1. Ag2ICl [#123]: vdW-DF-cx (remark: doubtful: it includes the strain energy of another functional's geometry) mixing enthalpy with respect to Fm-3m AgCl and Fm-3m AgI 21.19 meV/atom